Computed values

With TASK, we obtain for an O vacancy with added H near the interface of amorphous SiO2 on amorphous InGaZnO4 (2.2 Å into the amorphous InGaZnO4 from interface 1) (remark: one site in one model; the glass itself may hold the carrier; the passivant doesn't stay bonded at the defect; includes a wider rearrangement of the stack; its depth differs with its charge; the same calculation in HSE06 missed its lab check) a transition level above valence band of amorphous InGaZnO4 (+3/+1) of 1.87 eV.